Simulation summary

Crystal & Space group & System & Functional & Remark & Result \\
\hline
Os₂Al₃Ga & C2, monoclinic & - & B1WC & - & computed smallest direct gap 1.737 eV \\
Mn₆CN₂ & P3̄1m, trigonal & - & PET-OMat-S (machine-learned potential) & - & elastic constant C44 106.5 GPa; Poisson's ratio (Hill average) 0.233; longitudinal speed of sound in a polycrystal 6.007 km/s; transverse speed of sound in a polycrystal 3.546 km/s; elastic Debye temperature 546.6 K \\
CrTi₂SiC₄ & P3m1, trigonal & - & DFT-PBEsol & - & magnetic moment 0.2 μB per atom \\
Ta2MnSe4 & C2/m & spins parallel & DFT-r2SCAN & - & density of states within about 0.4 eV of the Fermi level 0.293 states/eV per atom; spin polarisation near the Fermi level 15.37 %; largest spin moment on one atom 4.302 μB \\
Ba3Mg6Pt3Ag2Au & Fmm2 & +3% biaxial strain in the (010) plane, other dimensions held & DFT-PBEsol & doubtful: the average over energy may be far from the value at the Fermi level itself, and can even change the other way & density of states within about 0.4 eV of the Fermi level 0.442 states/eV per atom \\
RuPd2NiSi4 & Pm & - & SevenNet-l3i5 (machine-learned potential) & - & shear modulus (Hill average) 44.61 GPa; Young's modulus (Hill average) 122.9 GPa; Poisson's ratio (Hill average) 0.378; longitudinal speed of sound in a polycrystal 5.636 km/s; transverse speed of sound in a polycrystal 2.498 km/s; elastic Debye temperature 347.6 K \\
Rb₂ZrClBr₅ & I4mm, tetragonal & - & SCAN+rVV10 & - & median energy of the optical transitions 8.164 eV \\
RbCrSe₂ & C2/c, monoclinic & - & TASK & - & computed band gap 0.6 eV \\